The reaction [C4H10O2Si]H* + Hf(NMe2)4 → [C4H10O2Si]Hf(NMe2)3* + HNMe2 (Hf(NMe2)4 = tetrakis(dimethylamido)hafnium) at a full inhibitor layer of butyltrihydroxysilane (bound by Si(nBu)(OH)3 + H* → SiC4H11O2* + H2O; 2.8 per nm²) on amorphous SiO<sub>2</sub> film surface with an areal OH density of 4.1/nm² (surface cell area 1.45 nm², p = 10 Pa) was studied in transition-state theory on HSE06-D3(BJ)//r2SCAN+rVV10 (remark: not checked against measurements; an upper limit; one patch of a glass that a learned potential made; the slab has a lower form; with estimated vibrations), where its E<sub>A</sub> (Arrhenius) for volatile product desorption at 250 °C equals 0.45 eV, its log10 of the first-order rate constant for desorption of the gaseous product in s⁻¹ at 250 °C equals 12.5 and its log10 of the reactive uptake coefficient at 250 °C equals 0.0.